Computed values

formula	symmetry	system	theory	result	experiment
In2Ga3AlSb6	Cm	-	PBEsol	average bond length from Sb to its 4 closest atoms 2.710 Å	-
L12 Fe3Pt	Pm-3m	-	PBEsol	average DOS within approximately ±0.4 eV of the Fermi level 1.130 states/eV per atom; spin polarization around the Fermi energy -47.49 %; maximum local spin moment 2.666 μ_B	ordered moment = 2.7 μB (Cu3Au type, for Fe, 4.2 K, atomically ordered)
GeSi2N4	P2_1/m	(010) face, thickness t = 6.0 Å	HSE06@PBE	electron affinity (EA) 4.2 eV	-
geikielite (magnesium titanium trioxide)	-	(11-20) face, thickness t = 10.1 Å	PBE	calculated E_gap 3.0 eV	bulk MgTiO3 (geikielite, R-3): band gap = 3.7 eV